DFT results

crystal & case & method & remark & highest Γ-point phonon frequency [cm^-1] \\
\hline
AlB2-type magnesium diboride & -0.8% isotropic strain within the (11-20) plane & PET-OMat-S (machine-learned potential) & without LO-TO splitting & 689 \\